{"compound": "single Sn adatom at a close-packed step on vicinal Pt(100)", "method": "PBEsol", "energy at the step's foot relative to the terrace [eV]": -0.101}
{"compound": "O vacancy with added 2 H near the interface of SiO2 on the polar faces of 4H-SiC", "system": "3.1 Å inside the amorphous SiO₂ layer from interface 1, which it forms with the Si face ((0001)) of 4H-SiC", "method": "TASK", "remark": "one site in one model; one charge is only metastable; its depth differs with its charge; the same calculation in HSE06 missed its lab check", "transition level above valence band of 4H-SiC (+2/0) [eV]": -0.08}
{"compound": "monoclinic ZrO2", "space_group": "P21/c", "system": "Mg on Zr's site next to N on O's site, charge +2, spin 1/2, on the O site with 3 Zr at a mean 2.09 Å, about C1 symmetry, nucleus: N with 2 O at 1.31 to 1.36 Å, 1 Mg at 2.03 Å and 1 Zr at 2.63 Å, part of the defect and with the most spin", "method": "r²SCAN on HSE06 geometries", "remark": "in a test radical the isotropic part was over 25% off the all-electron value", "isotropic ¹⁴N hyperfine coupling a [MHz]": 40.6, "axial ¹⁴N hyperfine coupling b (A∥ = a + 2b) [MHz]": 33.8}
{"compound": "amorphous ternary oxide containing gallium and zinc in a mole ratio of 1 to 5", "system": "O atom (neighbours Ga at 1.81 Å (which has 3 O), Zn at 1.93 Å (4 O), Zn at 1.98 Å (4 O); 2.87 Å from the defect) at an O vacancy holding one H (charge +1; as H on metal; the missing O was bonded to 1 Ga and 3 Zn; nearest metals Zn at 1.9 Å, Ga at 2.0 Å, Zn at 2.0 Å, Zn at 2.4 Å and Zn at 3.1 Å)", "method": "LAK ΔSCF on r²SCAN geometries", "remark": "not checked against measurements; a learned potential made the glass; without the cell's charged background, about 0.2 eV higher per unit of positive charge", "core-level O 1s binding-energy shift (relative to its element's mean in the defect-free film) [eV]": -0.50}